Simulation summary

Within DFT (r2SCAN), a Zn atom (bonded to 3 O; 3.45 Å from the defect) at interstitial H (charge -1; as H on metal; nearest metals In at 1.9 Å, In at 2.1 Å, Ga at 3.1 Å, Zn at 3.3 Å and Zn at 3.5 Å) in reduced-density amorphous InGaZnO4 (ρ = 5.24 g cm⁻³) (remark: not checked against measurements; a learned potential made the glass; usually not the lowest form at this charge; without the cell's charged background, about 0.2 eV higher per unit of positive charge; with the core hole its sign may differ) is found to have an initial-state Zn 1s core-level binding energy shift relative to the Zn average in the defect-free film of 0.22 eV and an initial-state Zn 1s core-level binding energy shift relative to the same atom in the defect-free structure of 0.02 eV.